First-principles data

DFT-LDA predicts that the (100) surface of TiSiO4 [Cmmm] (6.3 Å film) has an ionization energy of 8.14 eV.